Computed values

- molybdenum tetraboride (space group No. 71): optB88-vdW electronic density of states near the Fermi level (within about 0.2 eV) 0.087 states/eV per atom
- CuAl6 (space group No. 12), under 15 GPa pressure: rSCAN electronic density of states near the Fermi level (within about 0.2 eV) 0.279 states/eV per atom
- Cr2Pd3Pt5 (space group No. 6), non-spin-polarized: vdW-DF2 electronic density of states near the Fermi level (within about 0.2 eV) 1.185 states/eV per atom
- Lu2ZnNi2 (space group No. 71): r2SCAN meta-GGA electronic density of states near the Fermi level (within about 0.2 eV) 0.547 states/eV per atom, GH 43.14 GPa, polycrystalline Young's modulus (Hill) 113.9 GPa, Voigt-Reuss-Hill Poisson ratio ν_VRH 0.320, longitudinal acoustic velocity (polycrystalline average) 3.967 km/s, polycrystalline transverse sound velocity 2.043 km/s
- MnPtCo3Ni3 (space group No. 38), +0.5% equibiaxial strain in (010): DFT (PBEsol) electronic density of states near the Fermi level (within about 0.2 eV) 1.206 states/eV per atom, spin polarisation in the vicinity of the Fermi level -32.27 %, maximum atom-resolved spin moment 2.926 μ_B, energy relative to the unstrained structure 0.208 meV atom⁻¹, average in-plane stress (σxx + σyy)/2 (tensile > 0) 1.022 GPa
- BaLa2Hg4 (space group No. 71), fixed BaSr2Hg4 cell: DFT (PBEsol) electronic density of states near the Fermi level (within about 0.2 eV) 1.139 states/eV per atom
- Ti2Mo2Ru (space group I4/mmm): DFT-LDA electronic density of states near the Fermi level (within about 0.2 eV) 0.497 states/eV per atom
- Ba2PtNiO6 (space group No. 225): r2SCAN meta-GGA electronic density of states near the Fermi level (within about 0.2 eV) 0.432 states/eV per atom, spin polarisation in the vicinity of the Fermi level -99.03 %, GH 67.99 GPa, polycrystalline Young's modulus (Hill) 175.8 GPa, elastic stiffness coefficient c11 207.0 GPa, elastic stiffness coefficient c12 108.2 GPa
- Cs2RbRhO6 (space group No. 225), +1% equibiaxial strain in (001): r2SCAN meta-GGA (remark: doubtful: the average over energy may be far from the value at the Fermi level itself, and can even change the other way) electronic density of states near the Fermi level (within about 0.2 eV) 1.289 states/eV per atom
- Pt4CuZn3 (space group No. 139): vdW-DF2 electronic density of states near the Fermi level (within about 0.2 eV) 0.259 states/eV per atom
- Ti4CoAg3 (space group No. 123): DFT-LDA electronic density of states near the Fermi level (within about 0.2 eV) 1.524 states/eV per atom, maximum atom-resolved spin moment 0.000 μ_B, spin polarisation in the vicinity of the Fermi level 5.77 %
- Ta3W2Mo3 (space group No. 44), +1% equibiaxial strain in (010): r2SCAN meta-GGA electronic density of states near the Fermi level (within about 0.2 eV) 0.522 states/eV per atom, energy relative to the unstrained structure 3.795 meV atom⁻¹, average in-plane stress (σxx + σyy)/2 (tensile > 0) 3.795 GPa
- RuNiPtGa (space group No. 216), fixed RuNiPtAl cell: DFT (PBEsol) electronic density of states near the Fermi level (within about 0.2 eV) 1.450 states/eV per atom, average vF 1.663 10⁵ m/s, maximum atom-resolved spin moment 0.000 μ_B
- ZrTe2 (space group P63mc): rev-vdW-DF2 electronic density of states near the Fermi level (within about 0.2 eV) 0.353 states/eV per atom
- RuCoSi (space group No. 129): r2SCAN meta-GGA electronic density of states near the Fermi level (within about 0.2 eV) 0.770 states/eV per atom, spin polarisation in the vicinity of the Fermi level -6.30 %, maximum atom-resolved spin moment 1.112 μ_B
- NbCoCu4 (space group No. 216): MS1 (remark: doubtful: a missing or small moment may come from starting with too little spin, or none) electronic density of states near the Fermi level (within about 0.2 eV) 0.404 states/eV per atom